Computed values

Formula & Symmetry & Method & Result \\
\hline
Cr3Nb2Si & No. 194 & r²SCAN & EFG V_zz (Nb) -3.07 ×10²¹ V/m²; (V_xx − V_yy)/V_zz at the Nb site 0.00; absolute value of eQV_zz/h at the niobium nucleus 23.8 MHz; Nb NQR frequency ν_NQR (highest line) 3.96 MHz; EFG V_zz (Cr) 4.82 ×10²¹ V/m²; (V_xx − V_yy)/V_zz at the Cr site 0.84 \\
Zr2Pd9In & P4/mmm & r²SCAN & Zr 4d partial density of states at the Fermi level per eV per Zr atom 0.34; Pd 4d partial density of states at the Fermi level per eV per Pd atom 0.066; In 5s partial density of states at the Fermi level per eV per In atom 0.067; In 5p partial density of states at the Fermi level per eV per In atom 0.22 \\
MnAgKI4 & No. 82 & r²SCAN+U+rVV10 shifted to the HSE06 gap & photon energy at which the direct absorption coefficient reaches 1 μm⁻¹ 3.76 eV; computed E_onset − E_g 0.15 eV; photon energy at which the direct absorption coefficient reaches 10 μm⁻¹ 4.22 eV; α_dir(589 nm) 0.00 per μm; ideal solar cell efficiency η (thickness L = 0.5 μm, direct absorption) 0.4 % \\
MoTa4OSe9 & No. 160 & r²SCAN+rVV10 & EFG V_zz (Mo) -7.80 ×10²¹ V/m²; (V_xx − V_yy)/V_zz at the Mo site 0.00; absolute value of eQV_zz/h at the molybdenum nucleus 4.15 MHz; Mo NQR frequency ν_NQR (highest line) 1.24 MHz; EFG V_zz (O) -5.32 ×10²¹ V/m²; (V_xx − V_yy)/V_zz at the O site 0.00 \\